Y₂TaNbO₈ (C2, No. 5), (100) plane strained biaxially by -2.25%, remaining dimensions unchanged
functional: PBEsol
computed band gap: 3.7 eV

ordered Mo₀.₅W₀.₅Te₂, freestanding sheet, in-plane εxx = εyy = +1.5%
functional: HSE06@PBE
computed band gap: 1.6 eV

In₆S₂Se₃Te₄ (Cm, No. 8)
functional: PBE+D3(BJ)
computed band gap: 0.2 eV

Pt₂GaAl₂ (P3m1, No. 156)
functional: PBEsol
computed band gap: 0.0 eV

SnSi3C2Ge2 (Pmm2), +2.4% biaxial strain in the (100) plane, other dimensions held
functional: PBE
computed band gap: 0.0 eV

MgLaYO₄ (I4mm, No. 107), in the unit cell of MgLaScO₄
functional: mBJ
computed band gap: 4.2 eV

cubic BaTiO3 (Pm-3m)
functional: HSEsol
computed band gap: 3.1 eV
expt.: band gap = 3.41 eV (thermal gap from high-temperature equilibrium conductivity (above 600 C), conductivity minimum vs PO2)

SrYCo₄C₄ (F222, No. 22), in the unit cell of SrYIr₄C₄
functional: revPBE
computed band gap: 0.0 eV

CoNiSi₂Sb₂ (R3m, No. 160)
functional: LDA
computed band gap: 0.0 eV

Sr₂ZrTiO₆ (P4mm, No. 99)
functional: PBE0
computed band gap: 4.2 eV

LuGaO₃ (P6₃/mmc, No. 194)
functional: HSE06
computed band gap: 4.4 eV

ordered Ga₀.₆₂₅Al₀.₃₇₅As (P3m1, No. 156), P3m1 ordering, 25% unlike pairs
functional: r²SCAN
computed band gap: 1.0 eV

Ba3TiO5 (I4/mcm), at 8 GPa
functional: HSE06
computed band gap: 4.0 eV

MoWSSe₃ (P3m1, No. 156), uniaxial [0001] strain of -3%
functional: B3LYP
computed band gap: 1.5 eV

WMoSTe3, sheet
functional: PBE
computed band gap: 1.1 eV

PbSb2O6-type CaSb2O6 (P-31m)
functional: r²SCAN
computed band gap: 3.7 eV
expt.: band gap = 3.6 eV (layered structure)